First-principles data

With r²SCAN, we obtain for a neutral Cu-on-Al antisite (Cu$_{Al}$) (next to 8 Al, 1 Cu and 5 Ni) in Ni$_{2}$CuAl$_{3}$ intermetallic (space group P4mm) (24 atoms per supercell) an electronic density of states near the Fermi level (within about 0.4 eV) of 0.343 states/eV per atom.